| compound | space group | system | functional | result | expt. |
|---|---|---|---|---|---|
| TiGeO4 | Pmmm | temperature: 300, grain: 20 | Boltzmann equation in r2SCAN | mean lattice thermal conductivity at 300 K by the Boltzmann equation in r2SCAN 11.66 W/(m K); lattice thermal conductivity in its worst direction at 300 K by the Boltzmann equation in r2SCAN 7.59 W/(m K); ratio of the best direction's lattice thermal conductivity to the worst's at 300 K by the Boltzmann equation in r2SCAN 2.49; mean width of the phonons, as a share of their frequency, at 300 K by the Boltzmann equation in r2SCAN 2.9 %; share of the lattice thermal conductivity that is tunnelling between modes at 300 K by the Boltzmann equation in r2SCAN 6 %; lattice thermal conductivity in r2SCAN at 300 K in grains of 20 nm 6.5 W/(m K) | - |
| La2(CN2)NCl | Cmmm | - | Boltzmann equation in r2SCAN | mean lattice thermal conductivity at 300 K by the Boltzmann equation in r2SCAN 3.72 W/(m K); ratio of the best direction's lattice thermal conductivity to the worst's at 300 K by the Boltzmann equation in r2SCAN 2.50; lattice thermal conductivity in its worst direction at 300 K by the Boltzmann equation in r2SCAN 2.42 W/(m K) | - |
| CaAl2As2 | P63/mmc | temperature: 300, grain: 50 | Boltzmann equation in r2SCAN+rVV10 | mean lattice thermal conductivity at 300 K by the Boltzmann equation in r2SCAN 12.24 W/(m K); lattice thermal conductivity in its worst direction at 300 K by the Boltzmann equation in r2SCAN 9.86 W/(m K); ratio of the best direction's lattice thermal conductivity to the worst's at 300 K by the Boltzmann equation in r2SCAN 1.36; mean width of the phonons, as a share of their frequency, at 300 K by the Boltzmann equation in r2SCAN 0.7 %; share of the lattice thermal conductivity that is tunnelling between modes at 300 K by the Boltzmann equation in r2SCAN 1 %; lattice thermal conductivity in r2SCAN with dispersion forces at 300 K in grains of 50 nm 6.0 W/(m K) | - |
| BiCuSe2 | Pnma | - | Boltzmann equation in r2SCAN+rVV10 | mean lattice thermal conductivity at 300 K by the Boltzmann equation in r2SCAN 1.49 W/(m K); lattice thermal conductivity in its worst direction at 300 K by the Boltzmann equation in r2SCAN 0.78 W/(m K); ratio of the best direction's lattice thermal conductivity to the worst's at 300 K by the Boltzmann equation in r2SCAN 2.83 | - |
| spinel MgRh2O4 | Fd-3m | temperature: 300, grain: 20 | Boltzmann equation in r2SCAN | mean lattice thermal conductivity at 300 K by the Boltzmann equation in r2SCAN 55.90 W/(m K); lattice thermal conductivity in its worst direction at 300 K by the Boltzmann equation in r2SCAN 55.90 W/(m K); ratio of the best direction's lattice thermal conductivity to the worst's at 300 K by the Boltzmann equation in r2SCAN 1.00; mean width of the phonons, as a share of their frequency, at 300 K by the Boltzmann equation in r2SCAN 0.5 %; share of the lattice thermal conductivity that is tunnelling between modes at 300 K by the Boltzmann equation in r2SCAN 1 %; lattice thermal conductivity in r2SCAN at 300 K in grains of 20 nm 8.2 W/(m K) | - |
| RbRh2TaO6 | R-3 | temperature: 300 | Boltzmann equation in r2SCAN | mean lattice thermal conductivity at 300 K by the Boltzmann equation in r2SCAN 1.89 W/(m K) | - |
| BaLuCuS3 | Cmcm | temperature: 300 | Boltzmann equation in r2SCAN+rVV10 | mean lattice thermal conductivity at 300 K by the Boltzmann equation in r2SCAN 3.65 W/(m K); share of the lattice thermal conductivity that is tunnelling between modes at 300 K by the Boltzmann equation in r2SCAN 3 % | - |
| CsHfO(BO3) | P-62m | temperature: 300 | Boltzmann equation in r2SCAN | mean lattice thermal conductivity at 300 K by the Boltzmann equation in r2SCAN 4.58 W/(m K); lattice thermal conductivity in r2SCAN at 300 K in the worst direction 3.49 W/(m K); ratio of the lattice thermal conductivity in r2SCAN at 300 K in the best direction to that in the worst 1.9; mean width of the phonons, as a share of their frequency, in r2SCAN at 300 K 1.7 %; share of the lattice thermal conductivity that is tunnelling between modes at 300 K by the Boltzmann equation in r2SCAN 7 % | - |
| chernovite (yttrium arsenate) | - | temperature: 300, grain: 20 | Boltzmann equation in r2SCAN | mean lattice thermal conductivity at 300 K by the Boltzmann equation in r2SCAN 13.37 W/(m K); lattice thermal conductivity in its worst direction at 300 K by the Boltzmann equation in r2SCAN 11.08 W/(m K); ratio of the best direction's lattice thermal conductivity to the worst's at 300 K by the Boltzmann equation in r2SCAN 1.62; mean width of the phonons, as a share of their frequency, at 300 K by the Boltzmann equation in r2SCAN 1.3 %; share of the lattice thermal conductivity that is tunnelling between modes at 300 K by the Boltzmann equation in r2SCAN 3 %; lattice thermal conductivity in r2SCAN at 300 K in grains of 20 nm 5.4 W/(m K) | - |
| MgCoRhO4 | Imma | temperature: 300 | Boltzmann equation in r2SCAN | mean lattice thermal conductivity at 300 K by the Boltzmann equation in r2SCAN 55.65 W/(m K); lattice thermal conductivity in r2SCAN at 300 K in the worst direction 50.70 W/(m K); ratio of the best direction's lattice thermal conductivity to the worst's at 300 K by the Boltzmann equation in r2SCAN 1.19; mean width of the phonons, as a share of their frequency, at 300 K by the Boltzmann equation in r2SCAN 0.4 %; share of the lattice thermal conductivity that is tunnelling between modes at 300 K by the Boltzmann equation in r2SCAN 1 % | - |
| ZnBe2N2 | I4/mmm | temperature: 300 | Boltzmann equation in r2SCAN | mean lattice thermal conductivity at 300 K by the Boltzmann equation in r2SCAN 65.06 W/(m K) | - |
| NaTa(BO3)2 | R-3c | temperature: 300 | Boltzmann equation in r2SCAN | mean lattice thermal conductivity at 300 K by the Boltzmann equation in r2SCAN 5.44 W/(m K); lattice thermal conductivity in r2SCAN at 300 K in the worst direction 2.21 W/(m K); ratio of the lattice thermal conductivity in r2SCAN at 300 K in the best direction to that in the worst 3.2; mean width of the phonons, as a share of their frequency, in r2SCAN at 300 K 2.8 %; share of the lattice thermal conductivity that is tunnelling between modes at 300 K by the Boltzmann equation in r2SCAN 7 % | - |
| rhombohedral aluminum fluoride | - | temperature: 300 | Boltzmann equation in r2SCAN | mean lattice thermal conductivity at 300 K by the Boltzmann equation in r2SCAN 20.75 W/(m K) | AlF3 (phase not stated): thermal conductivity 0.31 W/(m K) (cross-plane, 0.194-0.544 um film on sapphire) |
| Sr3Be2P2F4 | I4/mmm | temperature: 300 | Boltzmann equation in r2SCAN | mean lattice thermal conductivity at 300 K by the Boltzmann equation in r2SCAN 7.26 W/(m K) | - |
| Si3P2 | C2/m | temperature: 300 | Boltzmann equation in r2SCAN | mean lattice thermal conductivity at 300 K by the Boltzmann equation in r2SCAN 40.78 W/(m K) | - |
| Ca3PdO4 | C2/m | temperature: 300 | Boltzmann equation in r2SCAN+rVV10 | mean lattice thermal conductivity at 300 K by the Boltzmann equation in r2SCAN 12.99 W/(m K) | - |
| beryllium carbonate (BeCO3) | Ama2 | temperature: 300 | Boltzmann equation in r2SCAN | mean lattice thermal conductivity at 300 K by the Boltzmann equation in r2SCAN 4.44 W/(m K) | - |
| columbite-type calcium metaniobate | - | temperature: 300 | Boltzmann equation in r2SCAN | mean lattice thermal conductivity at 300 K by the Boltzmann equation in r2SCAN 3.82 W/(m K); lattice thermal conductivity in r2SCAN at 300 K in the worst direction 2.84 W/(m K); ratio of the lattice thermal conductivity in r2SCAN at 300 K in the best direction to that in the worst 2.0; mean width of the phonons, as a share of their frequency, in r2SCAN at 300 K 2.0 %; share of the lattice thermal conductivity that is tunnelling between modes at 300 K by the Boltzmann equation in r2SCAN 15 % | - |
| HgGeTeO6 | P312 | temperature: 300 | Boltzmann equation in r2SCAN | mean lattice thermal conductivity at 300 K by the Boltzmann equation in r2SCAN 6.27 W/(m K) | - |
| Ta2O3I4 | C2/m | temperature: 300 | Boltzmann equation in r2SCAN+rVV10 | mean lattice thermal conductivity at 300 K by the Boltzmann equation in r2SCAN 3.15 W/(m K) | - |
| La4N2Se3 | C2/c | - | Boltzmann equation in r2SCAN+rVV10 | mean lattice thermal conductivity at 300 K by the Boltzmann equation in r2SCAN 2.55 W/(m K) | - |
| ZnBeB2O5 | P2_1/c | temperature: 300 | Boltzmann equation in r2SCAN | mean lattice thermal conductivity at 300 K by the Boltzmann equation in r2SCAN 6.27 W/(m K); lattice thermal conductivity in r2SCAN at 300 K in the worst direction 3.75 W/(m K); ratio of the lattice thermal conductivity in r2SCAN at 300 K in the best direction to that in the worst 2.2; mean width of the phonons, as a share of their frequency, in r2SCAN at 300 K 1.5 %; share of the lattice thermal conductivity that is tunnelling between modes at 300 K by the Boltzmann equation in r2SCAN 7 % | - |
| HfSe3 | P21/m | temperature: 300 | Boltzmann equation in r2SCAN+D4 | mean lattice thermal conductivity at 300 K by the Boltzmann equation in r2SCAN 4.44 W/(m K) | - |
| Sr3Co(CN)3 | P6_3/m | - | Boltzmann equation in r2SCAN | mean lattice thermal conductivity at 300 K by the Boltzmann equation in r2SCAN 2.25 W/(m K) | - |